Formula & Symmetry & Method & Remark & Energy of mixing from MgAl2Se4 and MgAl2S4 in the P-42m structure [meV/atom] \\
\hline
Al₂MgSe₂S₂ & No. 3 & HSE & doubtful: it includes the strain energy of another functional's geometry & 3.211 \\